We ran PBE0-D3(BJ)/SMD//B3LYP-D4 on the aqueous cleavage of the Sn-O bond of Sn(OH)3-OSn(OH)3 (a cluster model of SnO2) by H3PO4 (1 further explicit water, etchant at 1 mol/L, a path on which the metal first binds the new group) (remark: this method missed its lab check; rough, as its top isn't a saddle; the metal has fewer neighbors than in many solids, so may react far more easily than its film; the metal may hold too few waters; ωB97M-V's barriers on metals are below measured ones; forms with a further bridge, which can be much lower, were left out) and found that its ΔG‡ at 25 °C (maximum rise in G from the reactants or any prior on- or off-path minimum) is 38.1 kJ/mol and its lg(k/s⁻¹) per bond from Eyring theory at 25 °C and c(etchant) = 1 mol/L is 6.1.

We ran ωB97M-V/SMD//B3LYP-D4 on the splitting of the Si–Si bond of the SiGe model cluster SiF3-Si(GeH3)3 in water with OH⁻ as the etching species (associative pathway, 3 additional explicit waters, etchant concentration 1 mol/L) (remark: this method missed its lab check) and found that its Gibbs free energy barrier at 25 °C (largest rise from the reactants or any preceding minimum) is 49.0 kJ/mol and its lg(k/s⁻¹) per bond from Eyring theory at 25 °C and c(etchant) = 1 mol/L is 4.2.

We ran LC-ωPBE-D3(BJ)/SMD//B3LYP-D4 on the aqueous cleavage of the Ge-O bond of Ge(GeH3)2(OH)-OGeH3 (a cluster model of germanium's native oxide) by HF with H3O⁺ (reactants plus 3 explicit H2O, preformed etchant complex conc. 1 M, associative mechanism, alt. to lowest path found) (remark: this method missed its lab check) and found that its Gibbs free energy barrier at 25 °C (largest rise from the reactants or any preceding minimum) is 20.9 kJ/mol.

We ran LC-ωPBE-D3(BJ)/SMD//B3LYP-D4 on the Si(CH2CH2CF3)(CH3)2-OSiH3 cluster (model of a silylated oxide or low-k film) undergoing Si-O bond scission by water in aqueous solution (+3 explicit H2O, pure H2O, direct, no adduct, not the lowest path found) (remark: this method missed its lab check) and found that its Gibbs free energy barrier at 25 °C (largest rise from the reactants or any preceding minimum) is 148.0 kJ/mol.

We ran LC-ωPBE-D3(BJ)/SMD//B3LYP-D4 on the aqueous cleavage of the Si-O bond of Si(CH3)(OH)2-OSiH3 (a cluster model of a low-k organosilicate) by water (2 further explicit waters, in pure water, associative path) (remark: this method missed its lab check) and found that its Gibbs free energy barrier at 25 °C (largest rise from the reactants or any preceding minimum) is 115.9 kJ/mol and its log10(k_Eyring/s⁻¹) per bond at 25 °C in pure water is -7.5.

When the reaction Si(SiH3)(OH)2-SiH3 + HF (Si-Si cleavage, aqueous, Si cluster model) (associative pathway, 4 additional explicit waters, etchant concentration 1 mol/L) is calculated with DLPNO-CCSD(T)/CBS//B3LYP-D4 plus ωB97M-V/SMD solvation (remark: this method missed its lab check), the Gibbs free energy barrier at 25 °C (largest rise from the reactants or any preceding minimum) is 80.8 kJ/mol and the lg(k/s⁻¹) per bond from Eyring theory at 25 °C and c(etchant) = 1 mol/L is -1.4.

We ran ωB97M-V/SMD//B3LYP-D4 on Si–N bond cleavage by aqueous H2F3⁻ in the silicon nitride cluster model Si(NH2)2(OH)-N(SiH3)2 (associative pathway, 3 additional explicit waters, etchant concentration 1 mol/L) (remark: this method missed its lab check; probably overstates the barrier, as another protonated group would leave first; ωB97M-V's Si-N barriers are far below those from measured etch rates) and found that its Gibbs free energy barrier at 25 °C (largest rise from the reactants or any preceding minimum) is 80.1 kJ/mol and its lg(k/s⁻¹) per bond from Eyring theory at 25 °C and c(etchant) = 1 mol/L is -1.2.

We ran ωB97M-V/C-PCM//B3LYP-D4 on the aqueous cleavage of the Si-Si bond of SiH2F-SiH3 (a cluster model of silicon) by water (helped by NH3) (3 further explicit waters, etchant at 1 mol/L, associative path) (remark: this method missed its lab check) and found that its Gibbs free energy barrier at 25 °C (largest rise from the reactants or any preceding minimum) is 43.8 kJ/mol and its lg(k/s⁻¹) per bond from Eyring theory at 25 °C and c(etchant) = 1 mol/L is 5.1.

When Si–C bond cleavage by H3PO4 in the low-k organosilicate cluster model Si(OSiH3)2(OH)-CH3 in aqueous solution (3 further explicit waters, etchant at 1 mol/L, a second alternative to the lowest path found, dissociative path) is calculated with LC-ωPBE-D3(BJ)/SMD//B3LYP-D4 (remark: this method missed its lab check; rough, as a constrained structure stands in for a saddle), the Gibbs free energy barrier at 25 °C (largest rise from the reactants or any preceding minimum) is 194.7 kJ/mol.

We ran r2SCAN-D4/SMD//B3LYP-D4 on the aqueous cleavage of the In-P bond of In(OH)2(H2O)-PH2 (a cluster model of InP) by acid hydrolysis with H3O⁺ (2 further explicit waters, etchant at 1 mol/L, hydrolysis) (remark: this method missed its lab check; the metal has fewer neighbors than in many solids, so may react far more easily than its film; the metal may hold too few waters; ωB97M-V's barriers on metals are below measured ones) and found that its Gibbs free energy barrier at 25 °C (largest rise from the reactants or any preceding minimum) is 75.1 kJ/mol and its lg(k/s⁻¹) per bond from Eyring theory at 25 °C and c(etchant) = 1 mol/L is -0.4.

We ran LC-ωPBE-D3(BJ)/SMD//B3LYP-D4 on the aqueous cleavage of the Nb-N bond of NbO(OH)2-NHNbO(OH)2 (a cluster model of the oxidised surface of a nitride of Nb) by acid hydrolysis with H3O⁺ (3 further explicit waters, etchant at 1 mol/L, hydrolysis) (remark: this method missed its lab check; the metal has fewer neighbors than in many solids, so may react far more easily than its film; the metal may hold too few waters; ωB97M-V's barriers on metals are below measured ones; forms with a further bridge, which can be much lower, were left out) and found that its Gibbs free energy barrier at 25 °C (largest rise from the reactants or any preceding minimum) is 26.7 kJ/mol and its lg(k/s⁻¹) per bond from Eyring theory at 25 °C and c(etchant) = 1 mol/L is 8.1.

We ran LC-ωPBE-D3(BJ)/SMD//B3LYP-D4 on Ge–Ge bond rupture on HF2⁻ attack in aqueous medium (germanium represented by the cluster Ge(OH)2F–GeH3) (3 additional explicit H₂O, etchant at 1 mol L⁻¹, alternative pathway (associative) rather than the lowest found) (remark: this method missed its lab check; the vibrations don't confirm a saddle; ωB97M-V's barriers for Ge and SiGe are far above those from measured etch rates) and found that its Gibbs free energy barrier at 25 °C (largest rise from the reactants or any preceding minimum) is 165.2 kJ/mol.

We ran ωB97M-V/SMD//B3LYP-D4 on the aqueous oxidation of the Ge-Si bond of GeH2(OH)-SiH3 (a cluster model of SiGe) by H2O2 with NH3 (3 further explicit waters, etchant at 1 mol/L, its parts already together, multistep oxidation) (remark: this method missed its lab check; ωB97M-V's barriers for Ge and SiGe are far above those from measured etch rates) and found that its Gibbs free energy barrier at 25 °C (largest rise from the reactants or any preceding minimum) is 70.2 kJ/mol and its log10 of the Eyring rate constant per bond (s⁻¹) at 25 °C and 1 M preassociated etchant is 0.5.

We ran ωB97M-V/SMD//B3LYP-D4 on Ge–Ge bond scission in Ge(OH)3-GeH3 (Ge cluster model) by aqueous OH⁻ in the presence of N(CH3)4⁺ (explicit solvation by 3 extra waters, 1 molar etchant in preassociated form, associative channel) (remark: this method missed its lab check; ωB97M-V's barriers for Ge and SiGe are far above those from measured etch rates) and found that its Gibbs free energy barrier at 25 °C (largest rise from the reactants or any preceding minimum) is 69.2 kJ/mol and its log10 of the Eyring rate constant per bond (s⁻¹) at 25 °C and 1 M preassociated etchant is 0.7.

When the aqueous cleavage of the Si-O bond of Si(OH)3-OB(OH)3⁻ (a cluster model of borosilicate glass) by HF2⁻ with NH4⁺ (explicit solvation by 3 extra waters, 1 molar etchant in preassociated form, associative channel) is calculated with ωB97M-V/SMD//B3LYP-D4 (remark: this method missed its lab check), the Gibbs free energy barrier at 25 °C (largest rise from the reactants or any preceding minimum) is 46.5 kJ/mol and the log10 of the Eyring rate constant per bond (s⁻¹) at 25 °C and 1 M preassociated etchant is 4.6.

We ran PBE0-D3(BJ)/SMD//B3LYP-D4 on the aqueous cleavage of the Si-F bond of Si(OH)3-F by water (4 further explicit waters, in pure water, associative path) (remark: this method missed its lab check) and found that its Gibbs free energy barrier at 25 °C (largest rise from the reactants or any preceding minimum) is 69.5 kJ/mol and its log10(k_Eyring/s⁻¹) per bond at 25 °C in pure water is 0.6.